When tetragonal CaPdGa2Sn [No. 107] is calculated with r²SCAN, the density of states within about 0.2 eV of the Fermi level is 0.340 states/eV per atom.